{"compound": "cubic SrTiO3 (Pm-3m) doped with Sn on 6.25% of the Ti sites (1.0×10²¹ cm⁻³)", "system": "periodic dopants in charge state q = 0, undoped lattice parameters from r2SCAN, w/o SOC", "method": "TASK on r2SCAN geometries", "remark": "not checked against measurements; forms that distort the whole host were lower", "cell volume times rms matrix element of the dopant potential between conduction states separated by 0.80 Å⁻¹ and lying 0.09 eV from the band edge [eV Å³]": 120}
{"compound": "Si3Ge:Pb (P-4m2, [Pb] = 7.5×10²⁰ cm⁻³, 6.25% of Ge sites)", "system": "ordered alloy supercell, periodic charge-neutral doping, pristine r2SCAN lattice constants, SOC not included", "method": "HSE06 on r2SCAN geometries", "remark": "not checked against measurements", "cell volume times rms matrix element of the dopant potential between conduction states separated by 0.57 Å⁻¹ and lying 0.21 eV from the band edge [eV Å³]": 16}
{"compound": "InAlP2, P-4m2 phase, with 3.12% of P replaced by Se (6.8 × 10^20 cm^-3)", "system": "ordered alloy supercell, periodic charge-neutral doping, pristine r2SCAN lattice constants, SOC not included", "method": "LAK on r2SCAN geometries", "remark": "not checked against measurements", "cell volume times rms matrix element of the dopant potential between conduction states separated by 1.11 Å⁻¹ and lying 0.14 eV from the band edge [eV Å³]": 74}
{"compound": "InAs (F-43m) with Sc on 3.12% of the In sites (5.6×10²⁰ cm⁻³)", "system": "periodic array of neutral dopants, at the undoped r2SCAN+rVV10 lattice, no spin-orbit coupling", "method": "TASK on r2SCAN geometries", "remark": "not checked against measurements", "cell volume times rms matrix element of the dopant potential between conduction states separated by 0.90 Å⁻¹ and lying 1.27 eV from the band edge [eV Å³]": 110}
{"compound": "2H-stacked WSe2 (P63/mmc) in which sulfur substitutes for 2.08% of the selenium atoms (impurity density 6.7×10²⁰ cm⁻³)", "system": "layered bulk, neutral dopants in a periodic supercell, undoped r2SCAN+rVV10 lattice parameters, without SOC", "method": "LAK on r2SCAN+rVV10 geometries", "remark": "not checked against measurements", "cell volume times rms matrix element of the dopant potential between conduction states separated by 0.64 Å⁻¹ and lying 0.01 eV from the band edge [eV Å³]": 6}
{"compound": "InN:Si (P6_3mc, N_Si = 8.9×10²⁰ cm⁻³, substitutional on 2.78% of the In sublattice)", "system": "periodic dopants in charge state q = 0, undoped lattice parameters from r2SCAN, w/o SOC", "method": "HSE06 on r2SCAN geometries", "remark": "not checked against measurements", "cell volume times rms matrix element of the dopant potential between conduction states separated by 0.55 Å⁻¹ and lying 1.44 eV from the band edge [eV Å³]": 25}
{"compound": "InAlP2, P-4m2 phase, with 1.56% of P replaced by S (3.4 × 10^20 cm^-3)", "system": "ordered alloy supercell, periodic charge-neutral doping, pristine r2SCAN lattice constants, SOC not included", "method": "LAK on r2SCAN geometries", "remark": "not checked against measurements", "cell volume times rms matrix element of the dopant potential between conduction states separated by 1.11 Å⁻¹ and lying 0.14 eV from the band edge [eV Å³]": 100}
{"compound": "hexagonal MoS2 (2H, P63/mmc) with 6.25% Se occupancy of the S site (2.3×10²¹ Se atoms/cm³)", "system": "layered bulk, neutral dopants in a periodic supercell, undoped r2SCAN+rVV10 lattice parameters, without SOC", "method": "TASK on r2SCAN+rVV10 geometries", "remark": "not checked against measurements", "cell volume times rms matrix element of the dopant potential between conduction states separated by 1.14 Å⁻¹ and lying 0.02 eV from the band edge [eV Å³]": 6}
{"compound": "rutile-phase GeO2 (space group P42/mnm) with 6.25% of the Ge atoms replaced by Sn (2.2×10²¹ cm⁻³)", "system": "periodic dopants in charge state q = 0, undoped lattice parameters from r2SCAN, w/o SOC", "method": "LAK on r2SCAN geometries", "remark": "not checked against measurements", "cell volume times rms matrix element of the dopant potential between conduction states separated by 0.90 Å⁻¹ and lying 1.89 eV from the band edge [eV Å³]": 3}
{"compound": "3C-SiC:O (F-43m, 1.56% of Si sites, [O] = 7.6×10²⁰ cm⁻³)", "system": "periodic neutral dopants on C2v sites, pristine r2SCAN cell, no SOC", "method": "LAK on r2SCAN geometries", "remark": "not checked against measurements", "cell volume times rms matrix element of the dopant potential between conduction states separated by 1.44 Å⁻¹ and lying 0.00 eV from the band edge [eV Å³]": 26}
{"compound": "2H-stacked MoTe2 (P63/mmc) in which tungsten substitutes for 4.17% of the molybdenum atoms (impurity density 5.4×10²⁰ cm⁻³)", "system": "layered bulk, neutral dopants in a periodic supercell, undoped r2SCAN+rVV10 lattice parameters, without SOC", "method": "TASK on r2SCAN+rVV10 geometries", "remark": "not checked against measurements", "cell volume times rms matrix element of the dopant potential between conduction states separated by 0.59 Å⁻¹ and lying 0.02 eV from the band edge [eV Å³]": 3}
{"compound": "heavily doped SiGe (F-43m) with 1.56% substitution of Si by Pb ([Pb] = 3.7×10²⁰ cm⁻³)", "system": "ordered alloy supercell, periodic charge-neutral doping, pristine r2SCAN lattice constants, SOC not included", "method": "HSE06 on r2SCAN geometries", "remark": "not checked against measurements", "cell volume times rms matrix element of the dopant potential between conduction states separated by 0.57 Å⁻¹ and lying 0.04 eV from the band edge [eV Å³]": 38}